Computed values

Task: estimate the LAK result for H on O's site in a stack of monoclinic HfO2(010) between TiN(001) electrodes (site coordinated to 3 Hf and 1 Ti, 1.8 Å from the electrode's surface plane at interface 1, 9.4×10¹³ cm⁻²) (remark: one site in one model).
Answer: electrons donated by the defect to the electrode (Bader) 0.46 and hydrogen Bader charge -0.65 e

Q: What does LAK give for an O vacancy in a stack of amorphous HfO2 between Pt(111) electrodes (5.2 Å from the electrode's outer plane at interface 2, in the amorphous HfO2, at a site bonded to 4 Hf, 9.9×10¹³ per cm²) (remark: one site in one model; run without spin)?
A: The electrons donated by the defect to the electrode (Bader) is 0.92.